First-principles data

According to ωB97X-D3(BJ), InF3 + GeH2 → In(GeH2F)F2 (insertion, gas phase) has a In-F distance (broken bond, in the product) of 3.39 Å, a In-F Mayer bond order (broken bond, in the product) of 0.03, a In-Ge distance (new bond in the product) of 2.55 Å, a In-Ge Mayer bond order (new bond in the product) of 0.90, a Ge-F distance (new bond in the product) of 1.75 Å and a Ge-F Mayer bond order (new bond in the product) of 0.91.

At the ωB97X-D3(BJ) level, the vapor-phase conversion of InF3 and BBr3 into InBrF2 and BBr2F by exchange of ligands shows a In-F distance (reacting bond in the first reactant) of 1.92 Å, a In-F Mayer bond order (reacting bond in the first reactant) of 0.91, a Hirshfeld charge on the In in the first reactant of 0.99 e, a B-Br distance (reacting bond in the second reactant) of 1.89 Å, a B-Br Mayer bond order (reacting bond in the second reactant) of 1.38 and a Hirshfeld charge on the B in the second reactant of 0.09 e.